Calculated properties

crystal  space group  system  method  remark  result
YHf5N6 (010)  C2/m  d_slab = 14.5 Å  r²SCAN+SOC  doubtful  density of states within about 0.2 eV of the Fermi level 0.354 states/eV per atom
Nb2Ni  I4/mcm  Mo dopant on a Nb site (Mo_Nb), 1 of 16 replaced  HSE06  -  substitution energy 0.44 eV
DyAgSn (10-10)  P63mc  d_slab = 4.1 Å  r2SCAN  -  net magnetic moment 1.63 μB/atom
NbPtGe (11-20)  P-6m2  d_slab = 10.8 Å  r2SCAN  -  work function 4.74 eV
Mn6CoNiP8  Cm  -  SG4  -  computed band gap 0.00 eV
Ga6Al2P3As5  Pm  -  DD-r²SCANH  -  computed widest gap near the Fermi level 2.006 eV; computed gap between filled and empty levels 2.006 eV
Ni3Si4  R-3m  -  HSE06  doubtful: it includes the strain energy of another functional's geometry  formation energy -0.39 eV/atom
Cu2CdGeS3Te (010)  Cm  d_slab = 15.8 Å  r²SCAN-L  -  ionization energy 5.43 eV
YScSe2  P-3m1  -  MS-PBEl  -  formation energy -1.67 eV/atom
fluorite-type mercury(II) fluoride  -  -  PBEsol  -  computed smallest direct gap 0.798 eV
ZrAgZnSn  Pmmm  neutral Zr-on-Zn antisite defect (Zr_Zn), cell size N_atoms = 32  PBEsol  -  density of states within about 0.4 eV of the Fermi level 0.410 states/eV per atom
TiAgCuAl  P4mm  -  PBEsol  -  lowest optical phonon at the zone centre (negative if imaginary) 123.5 cm⁻¹